Calculated properties

ωB97M-V//ωB97X-D3(BJ) predicts that the gas-phase dissociation Ta(NtBu)(NH2)2⁻ → Ta(NtBu)(NH2)⁻ + NH2 (remark: not checked against measurements) has an energy change on dissociation at 0 K of 4.24 eV.
ωB97M-V//ωB97X-D3(BJ) gives the gas-phase dissociation SeMe(SiH3)⁺ → SeMe + SiH3⁺ (remark: not checked against measurements) an energy change on dissociation at 0 K of 2.59 eV.
ωB97M-V//ωB97X-D3(BJ) gives the gas-phase dissociation MoOCl(NMe2)⁻ → MoOCl + NMe2⁻ (remark: not checked against measurements) an energy change on dissociation at 0 K of 4.29 eV.
ωB97M-V//ωB97X-D3(BJ) gives the gas-phase dissociation Ir(Me-amd)⁺ → Ir⁺ + Me-amd (Me-amd: N,N'-dimethylacetamidinato) (remark: not checked against measurements; includes a large, rough spin-orbit shift; a ground state's spin is unsure) an energy change on dissociation at 0 K of 5.78 eV.
ωB97M-V//ωB97X-D3(BJ) predicts that loss of F⁺ from gas-phase CF2Cl⁺ leaving neutral CFCl (remark: not checked against measurements) has an energy change on dissociation at 0 K of 12.96 eV.
ωB97M-V//ωB97X-D3(BJ) predicts that InH(NH3)⁺ → In(NH3)⁺ + H (gas phase) (remark: not checked against measurements) has an energy change on dissociation at 0 K of 0.59 eV.
ωB97M-V//ωB97X-D3(BJ) predicts that the gas-phase dissociation AlH2(NMe2)⁻ → AlH(NMe2) + H⁻ (remark: not checked against measurements; the ion is at best metastable) has an energy change on dissociation at 0 K of 2.83 eV.
ωB97M-V//ωB97X-D3(BJ) predicts that HfF3(NH3)⁺ → HfF2(NH3)⁺ + F (gas phase) (remark: not checked against measurements) has an energy change on dissociation at 0 K of 6.85 eV.